First-principles data

We ran r2SCAN on a (111) slab of In (approx. thickness 9 Å, Sn instead of the outermost In) and found that its E_vac − E_F is 4.31 eV.
We ran r2SCAN on a (110)-oriented surface of MoW₂ in Cmme (3.8 Å slab) and found that its E_vac − E_F is 4.17 eV.
We ran PBEsol on the (010) surface of FeGeSi in Ima2 (11.4 Å film) and found that its E_vac − E_F is 4.87 eV.
We ran WC on a (112̄0)-oriented surface of BiCu in P6₃/mmc (11.1 Å slab) and found that its E_vac − E_F is 4.25 eV.
We ran LDA on a (112̄0)-oriented surface of CHfMoN in P3m1 (5.9 Å slab) and found that its E_vac − E_F is 3.81 eV.
When a (110)-oriented surface of face-centered cubic Sn (3.4 Å slab) is calculated with LDA, the E_vac − E_F is 4.14 eV. Experimentally, Sn (I41/amd) has a work function of 4.38 eV (clean surface in vacuum).
When a (010)-oriented surface of CN₂Ta₃ in Amm2 (18.3 Å slab) is calculated with PBEsol, the E_vac − E_F is 4.47 eV.
We ran PBEsol on the (001) surface of Hf3C2N in I4/mmm (20.6 Å film) and found that its E_vac − E_F is 3.43 eV.
We ran r2SCAN on a (010)-oriented surface of CoPtSi₂ in Pmc2₁ (17.7 Å slab) and found that its E_vac − E_F is 4.72 eV.
We ran PBEsol on a (101̄1)-oriented surface of O₂Ti₃ in R3̄c (6.3 Å slab) and found that its E_vac − E_F is 2.98 eV.
When a (110)-oriented surface of C₃HfTa₂ in I4/mmm (9.0 Å slab) is calculated with PBEsol, the E_vac − E_F is 3.43 eV.
When a (100)-oriented surface of HgMg₂ in Pnma (12.2 Å slab) is calculated with LDA, the E_vac − E_F is 3.16 eV.
When a (001)-oriented surface of Al₃Ru₂ in I4/mmm (14.3 Å slab) is calculated with PBE, the E_vac − E_F is 3.30 eV.
When a (110)-oriented surface of Al₂CoRu in P4/mmm (6.2 Å slab) is calculated with r2SCAN, the E_vac − E_F is 4.83 eV.
When a (010)-oriented surface of zuktamrurite (FeP₂) (8.5 Å slab) is calculated with r2SCAN (remark: doubtful), the E_vac − E_F is 5.32 eV.
When a (100)-oriented surface of O₄TiW in I4̄m2 (3.9 Å slab) is calculated with PBE, the E_vac − E_F is 4.11 eV.